Computed values

Sr2Pd4P3 in I-4m2, (114) surface plane
functional: r2SCAN
surface energy σ: 0.92 J/m²

Hf4ZrC4 in C2/m, (101) surface plane
functional: r2SCAN
surface energy σ: 2.07 J/m²

BaAg3Al5 in Cmcm, (100) surface
functional: r2SCAN
surface energy σ: 0.92 J/m²

Sc9Ni5Ge8 in Immm, (132) surface plane, no spin
functional: r2SCAN
surface energy σ: 1.43 J/m²

Na8Cd in I4/mmm, (100) surface plane
functional: r2SCAN+rVV10
surface energy σ: 0.31 J/m²

Mn3Zn11 in Immm, (012) surface plane
functional: r2SCAN
surface energy σ: 1.14 J/m²

Mn2BeB2 in Cmmm, (010) surface plane
functional: r2SCAN
surface energy σ: 2.32 J/m²

ZrCoSi in Pnma, (201) surface
functional: r2SCAN
surface energy σ: 2.21 J/m²

Sn2OF5 in C2/m, (100) surface plane
functional: r2SCAN+rVV10
surface energy σ: 0.49 J/m²

MnBe3 in P4/mmm, (100) surface
functional: r2SCAN
surface energy σ: 2.65 J/m²

CaAg10Al2 in Immm, (100) surface plane
functional: r2SCAN
surface energy σ: 0.97 J/m²

ScZr2In in I4/mmm, (116) surface plane
functional: r2SCAN
surface energy σ: 1.65 J/m²

Zn2PI in I-42d, (211) surface plane
functional: r2SCAN
surface energy σ: 0.51 J/m²

zinc-blende BePo, (110) surface plane
functional: r2SCAN
surface energy σ: 0.35 J/m²

PrGeO in R-3m, (0001) surface plane
functional: r2SCAN
surface energy σ: 1.02 J/m²

Sr4TiN4 in P-1, (10-1) surface plane
functional: r2SCAN+rVV10
surface energy σ: 0.94 J/m²

MgHfO3 in R3c, (01-12) surface plane
functional: r2SCAN
remark: may be polar
surface energy σ: 1.95 J/m²

Ba2La2O5 in Cmce, (110) surface plane
functional: r2SCAN
remark: perhaps lowered by a distortion
surface energy σ: 0.82 J/m²

BaY2O4 in Pnma, (410) surface plane
functional: r2SCAN
surface energy σ: 1.21 J/m²

BaIn4Se7 in Pc, (102) surface
functional: r2SCAN+rVV10
surface energy σ: 0.51 J/m²

CaCdPb in P-62m, (30-31) surface plane
functional: r2SCAN
surface energy σ: 0.72 J/m²

AgBS2 in I-42d, (103) surface plane
functional: r2SCAN
surface energy σ: 0.34 J/m²

BeSnAsP in Cc, (100) surface plane
functional: r2SCAN
surface energy σ: 0.95 J/m²

Cu4MnTe4 in C2/m, (001) surface
functional: r2SCAN
surface energy σ: 0.07 J/m²

RaAg2GeS4 in I-42m, (001) surface plane
functional: r2SCAN+rVV10
surface energy σ: 0.48 J/m²

SrAlSi in P-6m2, (0001) surface plane
functional: r2SCAN
surface energy σ: 0.90 J/m²

Al2CS in I-42d, (110) surface plane
functional: r2SCAN+rVV10
surface energy σ: 1.79 J/m²

α-BaCr2O7, (11-1) surface plane, no spin
functional: r2SCAN+U
surface energy σ: 0.26 J/m²

ecandrewsite (ZnTiO3), (10-17) surface plane
functional: r2SCAN+U
surface energy σ: 0.84 J/m²

SrCu2Si2 in I4/mmm, (102) surface plane
functional: r2SCAN
surface energy σ: 1.07 J/m²

InSn2Br5 in I4/mcm, (112) surface
functional: r2SCAN+rVV10
surface energy σ: 0.25 J/m²

monoclinic double perovskite Sr2YNbO6, (001) surface plane
functional: r2SCAN+rVV10
surface energy σ: 1.33 J/m²